Simulation summary

| formula | space group | system | theory | remark | formation energy from the elements [eV per atom] | measured |
|---|---|---|---|---|---|---|
| ordered Al0.5Ga0.5Sb | C222, no. 21 | - | r2SCAN | doubtful: it includes the strain energy of another functional's geometry | 0.09 | - |
| corundum (aluminium oxide) | - | - | BLYP | doubtful: it includes the strain energy of another functional's geometry | -3.27 | formation enthalpy -399 kcal/mol (α, 298 K) |
| NiCoB2 | P21/m, no. 11 | - | r²SCAN+rVV10 | doubtful: it includes the strain energy of another functional's geometry | -0.29 | - |
| ordered Al0.25Ga0.75As0.75Sb0.25 | Pmm2, no. 25 | - | r2SCAN | - | -0.42 | - |
| ZrSn2S6 | C2/m | - | MACE-MPA-0+D3(BJ) (machine-learned potential) | - | -0.88 | - |
| ordered MgSn0.5Si0.5N2 | I-4, no. 82 | - | PBE+D3 | doubtful: it includes the strain energy of another functional's geometry | -0.92 | - |
| corundum-type dititanium trioxide | - | - | RPBE | doubtful: it includes the strain energy of another functional's geometry | -2.80 | formation enthalpy -367 kcal/mol, or -3.18 eV/atom (corundum) |
| Al4PAs3 | Cm | - | MACE-MPA-0 (machine-learned potential) | - | -0.52 | - |
| NaAgCl2 | Pmmn | - | PBEsol | - | -1.13 | - |
| Ta2NbN3 | R32, no. 155 | - | PBE | - | -1.15 | - |
| ordered InTe0.5Se0.5 | P3m1, no. 156 | free-standing 2D crystal, 1L nanosheet | r²SCAN+D3(BJ) | - | -0.48 | - |
| Zr2GeSiO8 | I-4 | - | PBE | - | -2.77 | - |